When Ca3Sc4O9 (space group R-3) is calculated with r2SCAN+rVV10, the directionally averaged hole effective mass (harmonic mean) is 1.171 m0.
When chalcopyrite copper indium telluride is calculated with DFT-LDA, the highest Γ-point phonon frequency of the simulation cell is 197.7 cm-1.